As4CaHg4Mg3 (space group P1, #1) | GGA-PBEsol | cell volume per atom: 24 A^3/atom